First-principles data

With rev-vdW-DF2, we obtain for CHOH adsorbed on Mo(110) with an O precoverage of 10.7 nm⁻² (1.12 nm² cell) (remark: the layer has a lower arrangement that the search missed) a shortest adsorbate-to-substrate C–Mo bond distance of 2.15 Å, a shortest adsorbate-to-substrate O–Mo bond distance of 2.23 Å, an intra-adsorbate C–H bond length of 1.10 Å, an intra-adsorbate C–O bond length of 1.51 Å and an intra-adsorbate O–H bond length of 0.99 Å.